DFT results

We ran HISS on substitutional Sc on the Hf site neighboring an O vacancy defect (Sc_Hf–Vac_O) in ZrHfO4 (Pc) (on the O site with 2 Hf + 2 Zr neighbours at a mean 2.19 Å, net spin 1 μB at charge -2 and 0 μB at charge -3, in a metastable form at charge -3) (remark: the pair isn't bound at some charges; the host also self-traps holes; such values missed their lab check) and found that its vertical emission energy if radiative (hole capture at charge -3) is 5.51 eV.
We ran DD-r²SCAN on substitutional As on the O site (As_O) in monoclinic ZrO2 (on the O site with 4 Zr neighbours at a mean 2.21 Å, net spin 0 μB at charge +3 and 1 μB at charge +2, in a metastable form at charge +2) (remark: it has rearranged away from the named sites; one charge is never the lowest (negative U); the host also self-traps holes; such values missed their lab check) and found that its vertical emission energy if radiative (hole capture at charge +2) is 3.85 eV.